DFT results

compound, symmetry, case, method, remark, mean atomic volume [Å³/atom]
Al3BAs2P2, Fmm2, -, DFT-LDA, -, 18.6
Ga4SiGeS2, I-4, -, r2SCAN meta-GGA, -, 21.8
Cs2MoF5, P4/mmm, +0.75% biaxial strain in the (001) plane, PET-OMat-S (machine-learned potential), not the ground state, 25.0
CaAu5, F-43m, -, r²SCAN+rVV10, -, 19.5
KHClI, Pm, at 8 GPa, r2SCAN meta-GGA, -, 22.5
α-RbN3, I4/mcm, -, DFT (PBEsol), -, 18.3
VMoN, P4/nmm, -, WC, -, 11.0
CdHg2BeTe4, I-4, -, r²SCAN+D3(BJ)-ATM, -, 31.2
Cs2CuInCl6, Fm-3m, -, DFT (PBEsol), -, 25.8
RuGa2, Fddd, +1% biaxial strain parallel to (100), r²SCAN-L, -, 14.4
Ba2PbSrO4, Cmmm, -, HISS, -, 19.1
LaPdGaZn, R3m, -, DFT (PBEsol), -, 20.5
PNO, Cc, -, N12, -, 12.9
HfZr2Pt3Ni3Zn3, Imm2, -, HSE06 hybrid DFT, -, 15.3
ZnHgSeTe, P3m1, +1.5% biaxial strain parallel to (001), PET-OMAD-S (machine-learned potential), -, 28.9
PtCu3, Pm-3m, -, AM05+SOC, -, 12.3
PbSn3Te2Se2, Cmmm, -, SG4, -, 29.0
Cr3Rh, Pm-3m, -, HSE12, -, 11.8
CoCuAg8, Cmmm, -, PET-OMat-S (machine-learned potential), not the ground state, 16.6
V8MoWAl2, I4/mmm, -, r²SCAN+SOC, -, 13.9
Si5C2Ge3, Cm, -, r²SCAN+rVV10, -, 16.0
Hg6STe5, C222, -, Stillinger-Weber (force field), -, 32.1
MgAl2GeO6, R3, -, SevenNet-l3i5 (machine-learned potential), -, 9.3
Hf2GeAs3, P-4m2, -, r2SCAN meta-GGA, -, 18.6